DFT results

formula; space group; method; ionization potential [eV]
Y₃AlO₆ (213̄1) surface; R3̄, no. 148; r2SCAN; 5.41
Li₂H₄TeO₆ (0 1 0) surface; C2/m, no. 12; r²SCAN+rVV10; 7.44
TiSi₂O₆ (0 0 1) surface; C2, no. 5; r2SCAN; 8.49
NaCaSiTe₃ (0 0 1) surface; C2/m, no. 12; r2SCAN; 4.01
CaMo₂SiO₄(PO₄)₂ (1 1 1) surface; C2/c, no. 15; r²SCAN+rVV10; 5.13
AlSbO₄ (1 0 0) surface; Cmmm, no. 65; r2SCAN; 8.06
SiTeS (1 0 0) surface; P2₁/c, no. 14; r²SCAN+rVV10; 5.52
CsScO₂ (0 0 1) surface; P4/nmm, no. 129; r2SCAN; 2.99